Computed values

## CuAu-ordered In0.5Ga0.5Sb (P-4m2)
DFT-r2SCAN results
calculated band gap Eg: 0.00 eV
measured: In0.5Ga0.5Sb (alloy, F-43m): band gap 0.43 eV

## Ti2NiRhSb2 (R3m)
r2SCAN+rVV10 results
calculated band gap Eg: 0.00 eV

## ZnBe2Se3 (Cc)
G0W0 with spin-orbit coupling results
calculated band gap Eg: 4.02 eV

## Mg26PdSe27 (Fm-3m)
B3LYP results
calculated band gap Eg: 1.40 eV

## Ga2GeI8 (C2/m)
DFT-HSE06 results
calculated band gap Eg: 2.74 eV

## strontium tellurite (P21/m)
DFT-HSE06 results
calculated band gap Eg: 3.10 eV

## ZnNiAl4O8 (R3m)
DFT-r2SCAN results
calculated band gap Eg: 3.30 eV

## CdHf23N12 (Pmm2), spin-unpolarized
DFT-r2SCAN results
calculated band gap Eg: 0.00 eV